First-principles data

(010)-oriented B33 ZrNi surface in Cmcm, 15.0 Å film
functional: EAM (force field)
surface energy per unit area: 2.03 J/m^2

NaLiSiH6 in F-43m, (110) surface, 10.0 Å film
functional: rSCAN
remark: doubtful: it includes the strain energy of another functional's geometry
surface energy per unit area: 0.41 J/m^2

(0001)-oriented hcp lanthanum surface, 14.9 Å film
functional: rev-vdW-DF2
remark: doubtful: it includes the strain energy of another functional's geometry
surface energy per unit area: 0.87 J/m^2

(100)-oriented In₂AlSb₂As surface in Imm2, 4.4 Å film
functional: PET-OMat-S (machine-learned potential)
surface energy per unit area: 0.35 J/m^2

(010)-oriented NiAgAl₂ surface in C2/m, 8.5 Å film
functional: vdW-DF
remark: doubtful: it includes the strain energy of another functional's geometry
surface energy per unit area: 1.17 J/m^2

(111)-oriented fcc gold surface, 21.6 Å film
functional: EAM (force field)
surface energy per unit area: 0.79 J/m^2
observed: Au (Fm-3m): mean surface energy = 1.41 J/m² (at melting point, in vacuum, zero creep)

(10-10)-oriented alpha-tantalum hemicarbide surface in P-3m1, 8.0 Å film
functional: r2SCAN meta-GGA
surface energy per unit area: 3.88 J/m^2

(0001)-oriented α-quartz silica surface in P3₂21, 7.3 Å film
functional: TPSS
remark: doubtful: it includes the strain energy of another functional's geometry
surface energy per unit area: 2.38 J/m^2
observed: SiO2 (quartz, P3121): mean surface energy = 0.78 J/m² (powder)